Simulation summary

## GaAlAs2 (P3m1), neutral As vacancy (next to 1 Al and 3 Ga), under +2.4% of biaxial strain in the (0001) plane, 32-atom cell, from the pure elements
LAK results
remark: doubtful: it includes the strain energy of another functional's geometry
formation energy E$_{f}$: 3.67 eV

## Fe$_{7}$Ni (Cmmm), neutral v$_\text{Fe}$ (site 4 of 4), 32-atom cell, Ni-rich
DFT-PBEsol results
formation energy E$_{f}$: 2.14 eV

## L12 VPt$_{3}$, neutral Va$_\text{V}$, 32-atom cell, Pt-rich
DFT-r2SCAN results
remark: doubtful: it includes the strain energy of another functional's geometry
formation energy E$_{f}$: 0.04 eV

## ordered Si$_{0.5}$Ge$_{2.5}$N$_{4}$ (Pm), neutral Si$_\text{Ge}$ (site 2 of 5), 28-atom cell, from the pure elements
SCAN results
remark: doubtful: it includes the strain energy of another functional's geometry
formation energy E$_{f}$: -2.70 eV